According to PET-OMat-S (machine-learned potential), GaAg5As [P4/mmm, #123] has a polycrystalline shear modulus in the Voigt-Reuss-Hill approximation of 17.45 GPa, an E_Hill of 48.41 GPa, a C11 of 98.69 GPa, a C12 of 44.81 GPa, a C13 of 68.88 GPa and a C33 of 83.06 GPa. According to SevenNet-0 (machine-learned potential), Ga7Ag2LaCa2 [R-3m, #166] has a polycrystalline shear modulus in the Voigt-Reuss-Hill approximation of 14.81 GPa, an E_Hill of 41.00 GPa, a C11 of 72.91 GPa, a C12 of 48.33 GPa, a C13 of 49.17 GPa and a C33 of 95.67 GPa. At the PET-OMAD-S (machine-learned potential) level, Ga2AlAs2Bi [P3m1] shows a polycrystalline shear modulus in the Voigt-Reuss-Hill approximation of 25.96 GPa, an E_Hill of 67.03 GPa, a C11 of 86.29 GPa, a C12 of 38.53 GPa, a C13 of 30.61 GPa and a C33 of 110.2 GPa. At the MACE-MPA-0+D3(BJ) (machine-learned potential) level, HgPbBaO2I2 [Cm, #8] shows a polycrystalline shear modulus in the Voigt-Reuss-Hill approximation of 13.98 GPa, an E_Hill of 36.83 GPa, an isotropic Poisson ratio (VRH) of 0.317, a longitudinal sound speed in the polycrystalline material of 2.705 km/s, a polycrystalline transverse sound velocity of 1.400 km/s and a Debye characteristic temperature from elastic data of 154.3 K. According to PET-OMat-S (machine-learned potential), Co2RuV [P4/mmm, #123] has a polycrystalline shear modulus in the Voigt-Reuss-Hill approximation of 136.7 GPa, an E_Hill of 343.7 GPa, a C11 of 344.0 GPa, a C12 of 198.4 GPa, a C13 of 168.0 GPa and a C33 of 363.3 GPa. At the PET-OMat-S (machine-learned potential) level, CoLaGe6 [P4/mmm, #123] (remark: doubtful: the cell is unstable against strain in DFT) shows a polycrystalline shear modulus in the Voigt-Reuss-Hill approximation of 8.03 GPa, an E_Hill of 23.26 GPa, a C11 of 89.07 GPa, a C12 of 66.29 GPa, a C13 of 74.10 GPa and a C33 of 78.51 GPa. According to PET-OMAD-S (machine-learned potential), Be2Sn2P3Sb [C2] has a polycrystalline shear modulus in the Voigt-Reuss-Hill approximation of 38.51 GPa, an E_Hill of 97.22 GPa, an isotropic Poisson ratio (VRH) of 0.262, a longitudinal sound speed in the polycrystalline material of 5.098 km/s, a polycrystalline transverse sound velocity of 2.894 km/s and a Debye characteristic temperature from elastic data of 346.0 K. At the SevenNet-0 (machine-learned potential) level, Al4NiCoRu2 [Immm, #71] shows a polycrystalline shear modulus in the Voigt-Reuss-Hill approximation of 47.48 GPa, an E_Hill of 130.7 GPa, a maximum phonon frequency at Γ (simulation cell) of 348.1 cm⁻¹, a configurational energy relative to the ordered P4/mmm structure containing 100% unlike pairs of 0.193 meV per atom, an isotropic Poisson ratio (VRH) of 0.376 and a longitudinal sound speed in the polycrystalline material of 5.871 km/s. According to PBEsol, Ge7S5Se2 [C2/m, #12] has a polycrystalline shear modulus in the Voigt-Reuss-Hill approximation of 50.91 GPa, an E_Hill of 122.9 GPa, an isotropic Poisson ratio (VRH) of 0.207, a longitudinal sound speed in the polycrystalline material of 5.264 km/s, a polycrystalline transverse sound velocity of 3.200 km/s and a Debye characteristic temperature from elastic data of 389.6 K. At the PBEsol level, AgGaKFrCl6 [F-43m, #216] shows a polycrystalline shear modulus in the Voigt-Reuss-Hill approximation of 12.23 GPa, an E_Hill of 32.82 GPa, a C11 of 52.50 GPa, a C12 of 25.81 GPa and a C44 of 11.53 GPa. According to SevenNet-0 (machine-learned potential), SrBaSbBr [R3m, #160] has a polycrystalline shear modulus in the Voigt-Reuss-Hill approximation of 9.08 GPa, an E_Hill of 24.15 GPa, a C11 of 43.28 GPa, a C12 of 20.48 GPa, a C13 of 17.06 GPa and a C33 of 25.87 GPa. According to EAM (force field), Ni3Cu5 [P4mm] has a polycrystalline shear modulus in the Voigt-Reuss-Hill approximation of 59.83 GPa, an E_Hill of 158.4 GPa, a C11 of 192.9 GPa, a C12 of 127.5 GPa, a C13 of 129.8 GPa and a C33 of 190.2 GPa.